Calculations on substitutional Ni on Si sites at the (112)[1-10] symmetric tilt grain boundary of C11b-WSi2 (substituting for Si 2.8 Å from the boundary plane, one solute atom per 0.82 nm²) with r²SCAN (remark: not checked against measurements) yield an energy change on moving the solute from a substitutional site in bulk WSi2 to the segregation site of -0.14 eV.